Simulation summary

formula & system & theory & remark & result \\
\hline
gas-phase ligand exchange NbH3Cp2 + SiH3N(CH3)2 → NbH2(N(CH3)2)Cp2 + SiH4 & - & transition-state theory with Eckart tunneling on ωB97M-V//ωB97X-D3(BJ) & not checked against measurements & log10(k$_{∞}$/cm³ molecule⁻¹ s⁻¹) at 100 °C -38.6; log10(k$_{∞}$/cm³ molecule⁻¹ s⁻¹) at 200 °C -33.9; log10(k$_{∞}$/cm³ molecule⁻¹ s⁻¹) at 300 °C -30.9; log10(k$_{∞}$/cm³ molecule⁻¹ s⁻¹) at 400 °C -28.7 \\
α-cristobalite SiO2(101) with 4.9 single silanols per nm² & band of the Si-O stretch of OH bonded to Hf and Si (mixed with the motion of the slab's own bonds; one mode per cell) at the reacting site before the step O-HfCl3* + H2O → O-HfCl2(OH)* + HCl (earlier: HfCl4 binds at O-H and loses Cl as HCl), 1.6 nm² cell & r2SCAN+rVV10 & - & ⟨d⟩ of the stretching bonds 1.675 angstrom; Cartesian interatomic force constant along the bond 18.7 eV/Å² \\